First-principles data

r2SCAN meta-GGA run on a-SiOₓ, x = 1.75, with a single Mg interstitial, charge 0, mean over cells (remark: not checked against measurements; the glass is a bond-switching model; an electronic state is unsure) finished: barrier to migrate 10 Å from its lowest site = 2.76 eV
r2SCAN+rVV10 on r2SCAN geometries run on isolated La atom dissolved in borosilicate glass (B/Si = 4/15), charge +1, mean over cells (remark: not checked against measurements; the glass is a bond-switching model; a lower path may be missing; an electronic state is unsure) finished: barrier to migrate 10 Å from its lowest site = 2.34 eV
HSE06 on r2SCAN geometries run on single Ni impurity atom in densified SiO₂ glass, charge 0, mean over cells (remark: not checked against measurements; the glass is a bond-switching model; an electronic state is unsure) finished: barrier to migrate 10 Å from its lowest site = 1.92 eV
r2SCAN+rVV10 on r2SCAN geometries run on Ni interstitial in a-Si₄O₅N₂, charge 0, mean over cells (remark: not checked against measurements; a learned potential made the glass; a saddle is unconfirmed) finished: barrier to migrate 10 Å from its lowest site = 2.61 eV
HSE06 on r2SCAN geometries run on additional Ni atom in porous low-k organosilicate (SiCOH) containing two CH3 groups for every three Si, charge +1, mean over cells (remark: not checked against measurements; the glass is a bond-switching model) finished: barrier to migrate 10 Å from its lowest site = 0.94 eV
r2SCAN+rVV10 on r2SCAN geometries run on interstitial Sn atom in a-SiO₂ with an OH:Si ratio of 1:6, charge 0, mean over cells (remark: not checked against measurements; the glass is a bond-switching model; a lower path may be missing) finished: barrier to migrate 10 Å from its lowest site = 2.58 eV
DD-PBE0 on r2SCAN geometries run on an extra Co atom in amorphous TeO2, charge +2, mean over cells (remark: not checked against measurements; a learned potential made the glass) finished: barrier to migrate 10 Å from its lowest site = 1.60 eV
r2SCAN meta-GGA run on Mo interstitial in a-MgSiO₃, charge +1, mean over cells (remark: not checked against measurements; a learned potential made the glass; an electronic state is unsure) finished: barrier to migrate 10 Å from its lowest site = 2.84 eV
r2SCAN+rVV10 on r2SCAN geometries run on an extra Mg atom in hydrogenated amorphous silicon carbonitride (SiCN:H) with 21% H, charge 0, mean over cells (remark: not checked against measurements; the glass is a bond-switching model; the guest binds to a flaw of the glass in some cells; a lower path may be missing; the glass settles at the lowest site, which raises the barrier) finished: barrier to migrate 10 Å from its lowest site = 2.70 eV
DD-PBE0 on r2SCAN geometries run on Pt interstitial in a-Si₃N₄, charge 0, mean over cells (remark: not checked against measurements; a learned potential made the glass; the guest binds to a flaw of the glass in some cells; a lower path may be missing; the glass settles at the lowest site, which raises the barrier) finished: barrier to migrate 10 Å from its lowest site = 3.81 eV
DD-PBE0 on r2SCAN geometries run on Ni interstitial in a-La₂Si₂O₇, charge 0, mean over cells (remark: not checked against measurements; a learned potential made the glass) finished: barrier to migrate 10 Å from its lowest site = 1.93 eV
PBEsol on r2SCAN geometries run on Sn interstitial in a-Ta₃N₅, charge +4, mean over cells (remark: not checked against measurements; a learned potential made the glass) finished: barrier to migrate 10 Å from its lowest site = 4.78 eV
r2SCAN+rVV10 on r2SCAN geometries run on Ti-atom interstitial in amorphous SiCN:H film material with hydrogen concentration of 21 at.%, charge 0, mean over cells (remark: not checked against measurements; the glass is a bond-switching model; a saddle is unconfirmed; the guest binds to a flaw of the glass in some cells; a lower path may be missing) finished: barrier to migrate 10 Å from its lowest site = 4.21 eV
PBEsol on r2SCAN geometries run on Mn interstitial in a-Al₂O₃, charge 0, mean over cells (remark: not checked against measurements; a learned potential made the glass; charge or spin leaves the guest in some cells; an electronic state is unsure; a lower path may be missing) finished: barrier to migrate 10 Å from its lowest site = 2.19 eV
r2SCAN meta-GGA run on single Ni interstitial in H-free a-SiOC containing 9% C, charge 0, mean over cells (remark: not checked against measurements; the glass is a bond-switching model) finished: barrier to migrate 10 Å from its lowest site = 2.21 eV
DD-PBE0 on r2SCAN geometries run on an extra Mn atom in organosilicate glass (SiCOH) with two methyl groups to three Si, charge 0, mean over cells (remark: not checked against measurements; the glass is a bond-switching model) finished: barrier to migrate 10 Å from its lowest site = 2.76 eV